Calculated properties

At the transition-state theory on rev-vdW-DF2//r2SCAN+rVV10 level, the reaction HfCp(NMe2)3 → Hf(C5H5)(NMe2)2* + NMe2* (HfCp(NMe2)3 = (cyclopentadienyl)tris(dimethylamido)hafnium) on amorphous HfO2 with 6.7 F per nm² (1.19 nm² cell, gas at 10 Pa) (remark: this method missed its lab check on sticking probabilities; a higher saddle may lie on the way; no saddle was found; one patch of a glass that a learned potential made; the product can fall back, so it assumes a further step that takes 1 s; the slab has a lower form) shows a log10 of the net rate per site in s⁻¹, ignoring competing reactions (150 °C) of 4.1, a log10 of the net rate per site in s⁻¹, ignoring competing reactions (250 °C) of 0.8, a log10 of the net rate per site in s⁻¹, ignoring competing reactions (350 °C) of -2.0 and a log10 of the net rate per site in s⁻¹, ignoring competing reactions (450 °C) of -4.1.